DFT results

| Compound | Space group | Case | Method | Remark | Result |
|---|---|---|---|---|---|
| rocksalt MgO with 2 Mg replaced by Be in a supercell of 16 formula units | - | one quasi-random cell, (001) film at 0% biaxial strain, space group Cm, pseudocubic axes a ≤ b | r2SCAN+rVV10 | not checked against measurements | unit cell parameter a 4.163 Å; b 4.179 Å; c lattice parameter 4.163 Å; volume per formula unit 18.11 Å3; maximum angular distortion of the unit cell from 90° 0.6 ° |
| Ru | P63/mmc | substrate-free layer, 0.94 nm thick, parallel to the (10-10) plane, 8 atomic layers, both faces Ru-terminated and cut 0.78 Å above the next layer | r2SCAN | magnetic here, unlike the bulk, perhaps spuriously | relaxed interlayer distance between layers 1 and 2 from the top 0.673 Å; relaxed interlayer distance between layers 2 and 3 from the top 1.543 Å; relaxed interlayer distance between layers 3 and 4 from the top 0.766 Å |
| Σ17 (530)[001] symmetric tilt grain boundary in CsCl-type NiAl | - | - | PBEsol + Landauer transport | the same calculation in r2SCAN missed its lab check on pure metals' clean boundaries | specific resistance 0.748 fΩ m²; mean reflection coefficient for electrons 43.5 %; Landauer conductance per unit cross-sectional area 0.5809 ×10¹⁵ S/m² |
| breaking of the Si-O bond in a cluster model of SiO2, Si(OH)2F-OSiH3, on reaction with H3PO4 in the aqueous phase | - | 3 further explicit waters, etchant at 1 mol/L, associative path | ωB97M-V/C-PCM//B3LYP-D4 | this method missed its lab check | free energy of activation ΔG_act (25 °C, max. rise from reactants or any prior minimum) 73.3 kJ/mol; log10 of the pseudo-first-order Eyring rate constant per bond in s⁻¹ at 25 °C and 1 mol/L etchant 0.0 |
| gas-phase reaction NiCl2(OH2) → NiCl2 + H2O | - | - | ωB97M(2)//PBE0-D3(BJ) | this method missed its lab check | bond dissociation enthalpy (BDE) at 298 K 74.4 kJ/mol |
| β-MoSi2 | P6222 | interstitial C | r2SCAN | - | closest carbon–silicon distance, charge state 0 1.73 Å; closest carbon–silicon distance, charge state -2 1.79 Å |
| gas-phase reaction SeH(vinyl) → SeH + vinyl | - | - | a collision-limit estimate on CCSD(T)//PBE0-D3(BJ) | not checked against measurements | upper bound on log10(k∞/s⁻¹) at 200 °C -15.7; upper bound on log10(k∞/s⁻¹) at 300 °C -9.9; upper bound on log10(k∞/s⁻¹) at 400 °C -5.8 |
| amorphous InGaZnO4 quenched at 270 K/ps | - | Zn atom (bonded to 5 O at 1.92 to 2.24 Å), defect-free, quenched sample 3 | r2SCAN with semicore states | such values missed their lab check; a learned potential made the glass | ⁶⁷Zn quadrupolar coupling constant C_Q -26.7 MHz |